Computed values

amorphous SiO2 bearing 4.1 fluorine atoms per square nanometer, C atom (bonded to H and 2 C; one of 3 alike) of intact adsorbed pyridine, surface coverage 0.69 nm⁻²
functional: HSE06 ΔSCF on r2SCAN+rVV10 geometries
remark: its lab check passed, but had no case like this; one small patch, and a learned potential made the glass; the surface is metastable, as it has a lower form
core-level C 1s binding energy (from the vacuum level of the adsorbate-free surface, calibrated to one measured line): 291.69 eV